First-principles data

| formula | system | method | remark | TS energy relative to separated reactants [eV] | Ea from the adsorbed state [eV] | TS energy on the inhibited surface relative to that on the uninhibited surface, each at its best site [eV] |
|---|---|---|---|---|---|---|
| amorphous HfO2 surface with an OH density of 6.7 nm⁻² | reaction O-H* + HfCpCl3 → O-HfCl3* + CpH (HfCpCl3 = trichloro(cyclopentadienyl)hafnium) at a full inhibitor layer of acetic acid (bound by AcOH + OH* → C2H3O2* + H2O; 6.7 per nm²), less one molecule per cell,, 1.19 nm² cell | r2SCAN+rVV10 | not checked against measurements; a lower path may exist; a surface atom is drawn up, over an unknown barrier; an unconfirmed saddle; one patch of a glass that a learned potential made; the top may be a constrained point on the way into the layer | 0.79 | 1.93 | 2.03 |